DFT results

[HSE06 on r2SCAN geometries] amorphous 5:1:3 indium-gallium-zinc oxide, O atom (bonded to 2 In and 2 Zn at 2.00 to 2.18 Å), no defects, quench #1 (remark: such values missed their lab check; a learned potential made the glass): NQCC C_Q for ¹⁷O = 1.03 MHz
[ωB97X-D3(BJ)] transition state of the gas-phase ligand exchange Ir(acac)(CO)2 + Al(C2H5)3 → Ir(C2H5)(CO)2 + Al(C2H5)2(acac), singlet path; acac: acetylacetonate: forming Al–O bond length = 1.88 Å, MBO of the forming Al–O bond = 0.50
[a collision-limit estimate on ωB97M-V//PBE0-D3(BJ)] gas-phase reaction MnCp(C2H4)(CO)2 → MnCp(CO)2 + C2H4 (remark: not checked against measurements; unsure, as CCSD(T) disagrees; a ground state's spin is unsure): log10 of an upper bound on the high-pressure rate constant in s⁻¹ at 200 °C = 7.6, log10 of an upper bound on the high-pressure rate constant in s⁻¹ at 300 °C = 9.8, log10 of an upper bound on the high-pressure rate constant in s⁻¹ at 400 °C = 11.2
[LAK on r2SCAN geometries] amorphous In-Ga-Zn oxide (In:Ga:Zn = 5:1:6), In atom (bonded to 5 O; 3.37 Å from the defect) at an O vacancy (charge 0; the missing O was bonded to 3 In; nearest metals In at 1.3 Å, In at 2.2 Å, In at 3.0 Å, Zn at 3.3 Å and In at 3.3 Å) (remark: such values missed their lab check, which had only other elements; a learned potential made the glass; includes a lasting rearrangement of the glass; the sign means little, as η is near 1): ¹¹⁵In quadrupole coupling C_Q (eQV_zz/h) = -145 MHz
[optB88-vdW//r2SCAN+rVV10] amorphous HfO2 with 6.7 OH per nm², reaction O-H* + Ru(chd)(CO)3 → O-Ru(CO)3(chd·H)* (Ru(chd)(CO)3 = tricarbonyl(1,3-cyclohexadiene)ruthenium), 1.19 nm² cell (remark: not checked against measurements; includes a surface proton's move; one patch of a glass that a learned potential made): E(adsorbed products) − E(separated reactants) = 0.46 eV
[RPBE ΔSCF on r2SCAN+rVV10 geometries] gaseous iodoethane (EtI), C atom (bonded to 2 H, C and I), isolated molecule: EB(C 1s) (E_vac = 0, calibrated to one experimental line) = 291.51 eV, C 1s core-level shift with respect to C bound to 4 H atoms in gaseous CH₄ = 0.67 eV
[ωB97X-D3(BJ)] HfI₄ + SiH₃N(CH₃)₂ → Hf(N(CH₃)₂)I3 + SiH₃I (ligand exchange, gas phase): reacting Hf-I bond length in reactant 1 = 2.64 Å, Mayer bond order in reactant 1 of the Hf–I bond involved in the reaction = 1.26, Hf partial charge in the first reactant (Hirshfeld scheme) = 0.39 e, bond distance d(Si–N) (reactant 2, reacting bond) = 1.72 Å, Mayer bond order of the reacting Si-N bond in the second reactant = 1.11, Si Hirshfeld charge (reactant 2) = 0.34 e
[DFT (r2SCAN)] 2H-MoS2 (P63/mmc), C on S's site next to F on S's site, 2H polytype, at the measured lattice, charge -1 (remark: such values missed their lab check, which had only other elements): mean initial-state S 2p binding energy shift of 2 atoms at 3.6 Å from the defect centre, relative to the pristine crystal = -0.41 eV, mean initial-state S 2p binding energy shift of 2 atoms at 3.9 Å from the defect centre, relative to the pristine crystal = -0.39 eV, S 2p initial-state CLS (binding-energy scale, perfect-crystal reference) of one atom at a distance of 4.6 Å from the defect centre = -0.18 eV, Mo 3d initial-state CLS (binding-energy scale, perfect-crystal reference) of one atom at a distance of 5.0 Å from the defect centre = -0.42 eV
[DFT (r2SCAN)] non-crystalline In-Zn oxide of metal composition In:Zn = 1:3, Zn atom (bonded to 4 O; 2.90 Å from the defect) at an O vacancy holding one H (charge -1; as H on metal; the missing O was bonded to 1 In and 3 Zn; nearest metals Zn at 1.5 Å, Zn at 2.0 Å, Zn at 2.1 Å, In at 2.1 Å and In at 3.5 Å) (remark: not checked against measurements; a learned potential made the glass; it may ionize in a larger cell; metals trap two of the electrons, and in HSE06 such forms are almost never as stable as charge +1; without the cell's charged background, about 0.2 eV higher per unit of positive charge; with the core hole its sign may differ): initial-state Zn 1s binding energy relative to the average for zinc in the defect-free film = 0.15 eV, defect-induced initial-state shift in the Zn 1s binding energy of the same atom = 0.11 eV
[r2SCAN+rVV10] Ir(111)-(2×2) with 0.25 ML of O in fcc sites, N atom (in C4H12NSi; bonded to 2 C and Si, and to Ir of the surface) of reacted SiMe3(NMe2) (split into C4H12NSi (on Ir and O) and CH3 (on O)), areal coverage of 0.98 per square nanometer (remark: other products may be lower): bond distance R(N–C) = 1.49 Å, bond distance R(N–Si) = 1.81 Å, r(N_ads–Ir_surf) = 2.34 Å, z coordinate relative to the highest non-hydrogen atom of the slab without adsorbate = 1.2 Å
[ωB97M-V//ωB97X-D3(BJ)] the gas-phase dissociation ReOBr → ReO + Br (remark: not checked against measurements; a ground state's spin is unsure; lacks the spin-orbit correction): ΔE_diss(0 K) = 4.00 eV
[DFT (r2SCAN)] amorphous 2:3:1 indium-gallium-zinc oxide, O atom (bonded to 2 In and 2 Ga; 3.50 Å from the defect) at an O vacancy holding one H (charge +1; as H on metal; the missing O was bonded to 1 In and 2 Ga; nearest metals Ga at 1.8 Å, In at 2.2 Å, Ga at 2.9 Å, Ga at 3.4 Å and Ga at 3.6 Å) (remark: such values missed their lab check; a learned potential made the glass; includes a lasting rearrangement of the glass; the sign means little, as η is near 1): NQCC C_Q for ¹⁷O = -2.68 MHz, asymmetry parameter η of the electric field gradient tensor = 0.95
[scalar-relativistic r2SCAN] He–La pair (neutral atoms, isolated), lowest-lying state found, rV(r)/(Z_1Z_2) in atomic units (remark: not checked against measurements): interatomic screening function at 0.35 Å separation = 0.143, interatomic screening function at 0.4 Å separation = 0.118, interatomic screening function at 0.45 Å separation = 0.0997, interatomic screening function at 0.5 Å separation = 0.0846
[r2SCAN-D4//ωB97X-D3(BJ)] dissociative (e,2e) reaction of gas-phase AlF₂I leading to neutral AlFI and the F⁺ ion (remark: not checked against measurements): thermodynamic energy threshold E_thr at 0 K = 23.93 eV
[r2SCAN on HSE06 geometries] corundum (Al₂O₃), O self-interstitial (Oᵢ), charge +2, spin 1, about C1 symmetry, nucleus: O with 1 O at 1.33 Å and 3 Al at 1.88 to 2.18 Å, 1.33 Å from the atom with the most spin (remark: a lower, rearranged state exists; the ground state is unsure; in a test radical the isotropic part was over 25% off the all-electron value): isotropic hyperfine parameter a for ¹⁷O = -17.8 MHz, electron–nuclear dipolar coupling constant T for ¹⁷O (A∥ = A_iso + 2T) = -17.4 MHz
[RPBE] fcc Cu Σ9 (221)[11̄0] symmetrical tilt grain boundary with H impurity, solute coverage of one atom per 0.77 nm² (remark: only its sign in r2SCAN was checked against measurements): Δ(2γ_int) per solute atom in the Rice-Wang model, solute at its most stable site on either fracture surface (negative = embrittling) = -0.53 eV
[r2SCAN+rVV10//rev-vdW-DF2] decomposition of adsorbed CH₂NH₂ to adsorbed CH₂ and NH₂ over the Mo/N-terminated (001) surface of β-Mo₂N (remark: the same calculation in rev-vdW-DF2 missed its lab check; the program warned about an electronic state): energy barrier for the surface reaction from the adsorbed initial state = 1.27 eV
[scalar-relativistic ωB97M-V] an isolated pair of neutral Ru and In atoms, lowest electronic state found, relative to the separate atoms (remark: not checked against measurements): interaction energy at a separation of 2.4 Å = -1.393 eV
[B2GP-PLYP-D3(BJ)//ωB97X-D3(BJ)] capture of a free electron by vapor-phase Fe(O₂CH)₂ with dissociation to Fe(O₂CH)⁻ + O₂CH (remark: not checked against measurements): thermodynamic energy threshold E_thr at 0 K = 4.13 eV
[DFT (r2SCAN)] substitutional Al on an In site near the amorphous HfO₂/amorphous In₃GaZn₂O₈ interface, in the amorphous In₃GaZn₂O₈, 1.5 Å away from interface 1 (remark: one site in one model; shallow levels aren't counted): q for E_VBM ≤ EF ≤ E_CBM in a-In₃GaZn₂O₈ = 0.00 e
[LC-ωPBE] threefold-coordinated Ga atom with one dangling bond and three N neighbours, near the interface between Si₃N₄ and GaN(11̄00), 0.7 Å into the GaN from interface 1, total charge 0, reaction: Ga• + H2 → Ga-H + H (remark: one path at one site in one model; a doubtful saddle; no saddle lies above both ends; not checked against measurements): forward reaction barrier = 0.98 eV
[PBE0-D3(BJ)//ωB97X-D3(BJ)] H-atom loss on electron ionization of gaseous IrH(PF₃)₃ (products: Ir(PF₃)₃⁺ + H + 2 e⁻) (remark: not checked against measurements): thermodynamic energy threshold E_thr at 0 K = 10.87 eV
[PBEsol ΔSCF on r2SCAN+rVV10 geometries] bare NiSi(010), in the setting Pnma, whose b is the shortest axis, surface Ni atom (bonded to 5 Si, and to Ga of the adsorbate; 0.1 Å below the adsorbate-free surface's top heavy atom) beside intact adsorbed GaMe3, coverage 0.89 per nm² (remark: its lab check passed, but had no case like this; the thin slab distorts; the surface is metastable, as it has a lower form; its calibration, in a metal, may not carry over; at best metastable, as a reacted form is lower): EB(Ni 2p3/2) (EF = 0, calibrated to one experimental line) = 853.09 eV
[ωB97M-V//ωB97X-D3(BJ)] gaseous IrCl2, name: iridium dichloride: ground-state multiplicity = 4
[optB88-vdW//r2SCAN+rVV10] bare Ru(0001), reaction [C6H13S]* + HfCl4 → Cl* + [C6H13S]HfCl3 at a full inhibitor layer of hexanethiol (bound by HexSH → C6H13S* + ½ H2; 5.7 per nm²), 1.57 nm² cell (remark: not checked against measurements; from a constrained structure, not a true saddle; the top may be a constrained point on the way into the layer): saddle-point energy relative to the isolated reactants = 2.48 eV
[r2SCAN + harmonic transition-state theory] dangling bond on a Ga atom back-bonded to two As and one O, near the interface between Al₂O₃ and GaAs(001) terminated by Ga, 0.5 Å into the GaAs from interface 2, the lower cation-terminated (001) face of GaAs against Al2O3, total charge +1, reaction: Ga-H + H on an anion → bare Ga + H2 (remark: one path at one site in one model; only H's modes are counted; no tunnelling; not checked against measurements): hydrogen/deuterium rate ratio of the forward reaction at 125 °C = 3.5, hydrogen/deuterium rate ratio of the forward reaction at 400 °C = 2.2, hydrogen-to-deuterium isotope effect on the backward reaction rate at 125 °C = 2.0, hydrogen-to-deuterium isotope effect on the backward reaction rate at 400 °C = 2.0
[r2SCAN+rVV10] bare Mo(110), tricarbonyl(trimethylenemethane)ruthenium adsorbed on a full inhibitor layer of aniline (bound by aniline → C6H6N* + ½ H2; 2.6 per nm²), 1.54 nm² cell (remark: not checked against measurements): molecular ΔE_ads (negative for binding) = -0.54 eV
[r2SCAN-D4/SMD//B3LYP-D4 with no outer waters] the aqueous conversion of [AlF2(OH)(H2O)3] (octahedral, singlet) to [AlF2(OH)(H2O)] (tetrahedral, singlet), balanced by liquid water (remark: not checked against measurements): standard Gibbs free energy change at 25 °C = -2.0 kJ mol⁻¹
[PBE0-D3(BJ)/SMD//B3LYP-D4 with no outer waters] the aqueous conversion of [WF5(OH)] (octahedral, singlet) to [WF5(OH)(H2O)] (pentagonal bipyramidal, singlet), balanced by liquid water (remark: not checked against measurements): standard Gibbs free energy change at 25 °C = 27.4 kJ mol⁻¹
[r2SCAN + a Boltzmann size-effect model] D019 Al3Y (P63/mmc), (10-10) top surface, current along [0001], single crystal with fully diffuse surfaces (remark: not checked against measurements; its bulk resistivity comes from a calculation that missed its lab check): resistivity at 295 K for a film thickness of 5 nm = 14.4 uOhm cm, resistivity at 295 K for a film thickness of 10 nm = 12.1 uOhm cm, resistivity at 295 K for a film thickness of 20 nm = 10.7 uOhm cm
[RPBE//rev-vdW-DF2] I2(a) → 2 I(a), NiAl(110), Al/Ni termination (remark: no saddle, as the path falls straight to the products; a reactant or product has no intact minimum): maximum energy along the proposed reaction path, relative to the gas-phase reactant = -1.55 eV
[DFT (LDA)] antipolar orthorhombic Pbca HfO₂ with a titanium cation fraction of 6.25%, lattice-matched to the polar phase's (001) plane under -3% biaxial strain, own minimum-energy orientation, cation disorder from a single Hf₃₀Ti₂O₆₄ SQS (remark: not checked against measurements): smallest of the three pseudocubic lattice parameters = 4.809 Å, second-longest pseudocubic lattice parameter = 5.015 Å, max(apc, bpc, cpc) = 5.202 Å